Computed values

amorphous WO3, reaction W-O + HF → W-F + H-O of one molecule with one W-O bond, at one 1.94 Å bond picked as typical, with the attacked W bonded to 6 O, and the leaving O to 2 W at an angle of 121° to the bond
functional: PBE0-D3(BJ) on r2SCAN+rVV10 geometries
remark: the same calculation in r2SCAN+rVV10 missed its lab check on reaction energies; a learned potential made the glass; its cells are open ones, with large voids; the search is unsure in glasses with a metal; the attacked bond doesn't fully break
ΔE_r with respect to the isolated gas molecule and the empty glass host (exothermic if < 0): 0.41 eV

elementary step HCOO* + * → HCO* + O* on Pt(111)
functional: RPBE//rev-vdW-DF2
remark: not checked against measurements
reaction energy with each species adsorbed separately: 0.80 eV